DFT results

LAK on r2SCAN geometries predicts that P-doped 3C-SiC (F-43m) with 3.12% of the C sites substituted (1.5×10²¹ cm⁻³) (periodic array of neutral dopants, at the undoped r2SCAN lattice, no spin-orbit coupling) (remark: not checked against measurements) has a doping-induced valence band edge shift (aligned at the host cores) of -0.008 eV, a band-unfolding weight of the VBM state of 97 %, a P contribution to the valence band maximum of 4.4 %, a CBM shift upon doping, with host-core alignment of -0.156 eV, a spectral weight PKm(k) of the conduction band edge state of 99 % and a P contribution to the conduction band minimum of 3.2 %. transition-state theory on r2SCAN+rVV10 predicts that one H2S molecule on free-standing nanoporous graphene (one C6 ring removed, 6 edge atoms each passivated by one H) (remark: not checked against measurements; rough, by a factor of ten or more; no tunnelling) has a base-10 logarithm of the membrane-crossing rate per opening in s⁻¹ from the gas phase at 1 bar and 25 °C of -47.0, a log10 of the pre-exponential factor in s⁻¹ for permeation per pore from the gas at 1 bar and 25 °C of 2.4, a base-10 logarithm of the membrane-crossing rate per opening in s⁻¹ from the gas phase at 1 bar and 400 °C of -18.6 and a log10 of the pre-exponential factor in s⁻¹ for permeation per pore from the gas at 1 bar and 400 °C of 3.3. DFT-r2SCAN gives a Zn atom (bonded to 4 O; 3.72 Å from the defect) at an O vacancy (charge 0; the missing O was bonded to 2 Ga and 1 Zn; nearest metals Ga at 1.6 Å, Ga at 1.6 Å, Zn at 2.9 Å, Zn at 3.4 Å and Zn at 3.4 Å) in Ga-Zn-O in the amorphous phase (Ga:Zn at. ratio 1:2) (remark: such values missed their lab check; a learned potential made the glass; includes a lasting rearrangement of the glass) a ⁶⁷Zn NMR quadrupolar coupling parameter C_Q of 18.2 MHz and an electric-field-gradient (EFG) asymmetry η of 0.84. DFT-r2SCAN predicts that a Ga atom (neighbours O at 1.82, 1.92 and 1.95 Å; H at 1.95 Å; nearest metal Zn at 2.70 Å; 1.69 Å from the defect) with the most spin in its sphere at an O vacancy holding one H (charge 0; as H on metal; the missing O was bonded to 2 Ga and 1 Zn; nearest metals Ga at 1.7 Å, Zn at 1.9 Å, Ga at 1.9 Å, Ga at 2.9 Å and Zn at 3.5 Å) in amorphous In-Ga-Zn oxide (In:Ga:Zn = 1:3:2) (remark: not checked against measurements; a learned potential made the glass; this method's Ga and In couplings were 30 to 70% too small in two measured radicals; the isotropic part lacks core polarization; this form is never the stable one in HSE06) has a Ga-69 isotropic HFCC of 2271 MHz, a ⁶⁹Ga principal hyperfine coupling (smallest in magnitude) of 2204 MHz, a ⁶⁹Ga hyperfine coupling Ayy (intermediate-magnitude principal value) of 2208 MHz and a principal ⁶⁹Ga HFCC (largest in magnitude) of 2402 MHz.